Calculated properties

1. SbVSe4 (P-6m2): optB88-vdW (remark: doubtful: it includes the strain energy of another functional's geometry) formation enthalpy -0.2 eV/atom
2. CoNiGeSi (P21): LDA (remark: doubtful: it includes the strain energy of another functional's geometry) formation enthalpy -0.4 eV/atom
3. Ba3ZrTi2O9 (Cmm2): SevenNet-0+D3(BJ) (machine-learned potential) formation enthalpy -3.3 eV/atom
4. LiGaC (F-43m): BLYP formation enthalpy 0.0 eV/atom